Calculated properties

low cristobalite (SiO₂), neutral vacant Si site, supercell of 24 atoms, under oxygen-rich conditions by MACE-MPA-0 (machine-learned potential) -> formation energy 7.04 eV
SiC in P63/mmc, neutral Si vacancy, 36-atom cell, Si-rich by PBEsol -> formation energy 2.67 eV
Ni3IrGe2Si2 in I4mm, neutral Si-on-Ge antisite (6-fold site), 32-atom cell, from the pure elements by PET-OMat-S (machine-learned potential) -> formation energy -0.57 eV
RbAgF₃ in Pm3̄m, cubic, neutral vacant Ag site, 35-atom supercell, referenced to the pure elements by PET-MAD-S 1.6 (machine-learned potential) -> formation energy 2.04 eV
ordered Mg₀.₃₇₅Zn₀.₆₂₅O in Pm, monoclinic, neutral H interstitial, 32-atom supercell, referenced to the pure elements by PBE -> formation energy 1.56 eV
Al2TeSe, neutral Te vacancy in a sheet, 36-atom cell, from the pure elements by LDA (remark: doubtful: it includes the strain energy of another functional's geometry) -> formation energy 2.19 eV
ordered Nb₀.₅Ta₀.₅MoS₄ in P6̄m2, hexagonal, neutral S antisite on the Mo site, 36-atom supercell, referenced to the pure elements by MACE-MPA-0 (machine-learned potential) (remark: doubtful: it includes the strain energy of another functional's geometry) -> formation energy 5.02 eV
WMo3Te8 in Imm2, neutral Te vacancy (site 4 of 4), 24-atom cell, from the pure elements by LDA (remark: doubtful: it includes the strain energy of another functional's geometry) -> formation energy 3.30 eV
PtPdSi₂ in P2₁/m, monoclinic, neutral vacant Pd site, 32-atom supercell, referenced to the pure elements by PBE (remark: doubtful: it includes the strain energy of another functional's geometry) -> formation energy 1.43 eV
Ba2SrTi3O9 in Pm, neutral O vacancy (site 1 of 9), 30-atom cell, from the pure elements by PBEsol (remark: doubtful) -> formation energy 5.43 eV
Sc2In2GaN5 in R3m, neutral O interstitial, 30-atom cell, from the pure elements by LDA -> formation energy -0.29 eV
FeSbO₄ in F222, orthorhombic, neutral vacant Sb site, 36-atom supercell, referenced to the pure elements by r2SCAN (remark: doubtful) -> formation energy 9.48 eV
ordered AlAs₀.₂₅P₀.₇₅ in P4̄3m, cubic, neutral As self-interstitial, 32-atom supercell, referenced to the pure elements by MACE-MPA-0 (machine-learned potential) -> formation energy 3.27 eV
Y2TaNbO8 in C2, neutral Y vacancy (site 2 of 2), 24-atom cell, from the pure elements by SevenNet-l3i5 (machine-learned potential) -> formation energy 14.09 eV
Ga₂BiSe₄ in P4/nnc, tetragonal, neutral vacant Ga site (site 1 of 2), 28-atom supercell, referenced to the pure elements by PBEsol -> formation energy 3.94 eV
TaWSe4 in P-3m1, neutral H interstitial, 36-atom cell, from the pure elements by r2SCAN+D3(BJ) (remark: doubtful: the cell's symmetry or starting geometry may have kept it from a lower structure) -> formation energy 0.97 eV
Sr2SeS in P4/nmm, neutral Se vacancy (site 2 of 2), 32-atom cell, from the pure elements by MACE-MPA-0 (machine-learned potential) -> formation energy 4.74 eV
Bi₃SbTe₆, neutral vacant Te site (site 1 of 6) in a sheet, 20-atom supercell, referenced to the pure elements by optB88-vdW (remark: doubtful: it includes the strain energy of another functional's geometry) -> formation energy 1.43 eV
Ge₃Si₂C in P3m1, trigonal, neutral vacant C site, 24-atom supercell, referenced to the pure elements by PET-OMat-S (machine-learned potential) -> formation energy -1.50 eV
Na₃Ag₂Cl₅ in Immm, orthorhombic, neutral vacant Ag site, 30-atom supercell, referenced to the pure elements by r2SCAN -> formation energy 1.00 eV
NiO in R3̄m, rhombohedral, neutral vacant Ni site, supercell of 28 atoms, under oxygen-rich conditions by PBEsol (remark: doubtful) -> formation energy -1.45 eV
Mo₃TlTe₃ in P6₃/m, hexagonal, neutral Te antisite on the Mo site, 28-atom supercell, referenced to the pure elements by PET-OMat-S (machine-learned potential) -> formation energy 2.40 eV
ordered Sc₀.₂₅Ga₀.₂₅Al₀.₅N in Pm, monoclinic, neutral vacant Al site (site 2 of 2), 32-atom supercell, referenced to the pure elements by r2SCAN+D3(BJ)-ATM (remark: doubtful: it includes the strain energy of another functional's geometry) -> formation energy 9.19 eV
ordered Ta₀.₅Nb₀.₅N in P6̄m2, hexagonal, neutral vacant N site, 36-atom supercell, referenced to the pure elements by PET-MAD-S 1.6 (machine-learned potential) -> formation energy 1.63 eV
Cd2SSe in P-4m2, neutral Se vacancy, 32-atom cell, from the pure elements by r2SCAN -> formation energy 3.17 eV
Ir2PtNiSi4 in Pm, neutral Ir vacancy (site 2 of 2), 32-atom cell, from the pure elements by r2SCAN (remark: doubtful: it includes the strain energy of another functional's geometry) -> formation energy 2.68 eV
Hf2Zr2CN3 in R-3m, neutral Zr vacancy, 32-atom cell, from the pure elements by PET-OMat-S (machine-learned potential) -> formation energy 2.93 eV
ordered W₀.₂₅Mo₀.₇₅ in P4/mmm, tetragonal, neutral Mo antisite on the W site, supercell of 32 atoms, under tungsten-rich conditions by PET-OMat-S (machine-learned potential) -> formation energy 0.04 eV
Ba in Im3̄m, cubic, neutral C interstitial, 32-atom supercell, referenced to the pure elements by optB88-vdW (remark: doubtful: it includes the strain energy of another functional's geometry) -> formation energy 1.74 eV
Co₃Al₂GeO₈ in Imm2, orthorhombic, neutral vacant Co site (4-fold site), 28-atom supercell, referenced to the pure elements by PBEsol -> formation energy 0.17 eV
B27 TiSi, neutral H interstitial, supercell of 32 atoms, under silicon-rich conditions by LDA (remark: doubtful: it includes the strain energy of another functional's geometry) -> formation energy -0.24 eV
Ti₃Co₃Ge₂Si in P3, trigonal, neutral Co antisite on the Ti site, 27-atom supercell, referenced to the pure elements by r2SCAN+rVV10 -> formation energy 2.12 eV